Simulation summary

Q: What does LAK on r2SCAN geometries give for an O atom (bonded to 1 In, 2 Ga and 1 Zn; 3.36 Å from the defect) at an O vacancy holding one H (charge -1; as H on metal; the missing O was bonded to 1 In, 2 Ga and 1 Zn; nearest metals Ga at 2.0 Å, Zn at 2.0 Å, Ga at 2.2 Å, In at 2.4 Å and Zn at 3.3 Å) in amorphous InGaZnO4 (remark: such values missed their lab check; a learned potential made the glass; it may ionize in a larger cell; metals trap two of the electrons, and in HSE06 such forms are almost never as stable as charge +1)?
A: The ¹⁷O quadrupolar coupling constant C_Q is -3.07 MHz.